DFT results

compound	space group	theory	remark	V/N [Å3/atom]
Cd₂Pb₃Se₂Te₃	Immm, No. 71	DFT-r2SCAN	-	30.2
FeMo	P4/nmm, No. 129	DFT-PBEsol	not the ground state	13.2
Ag₃IrNiPt₂	Cm, No. 8	SevenNet-l3i5 (machine-learned potential)	-	15.9
BiTe₃Y₄	Cmmm, No. 65	DFT-r2SCAN	-	29.9